Computed values

Mo7 Ni2 Rh1 in P3m1, trigonal, lattice fixed to that of Ru₇RhNi₂ by PBEsol -> electronic density of states near the Fermi level (within about 0.2 eV) 0.940 states/eV per atom